r2SCAN gives a (110)-oriented surface of copper scandium zirconium sulfide CuScZrS4 in #74 a surface energy γ of 0.59 J/m².

r2SCAN predicts that the chromium osmium oxide CrOsO4 in #18 has an E_form of -1.67 eV per atom.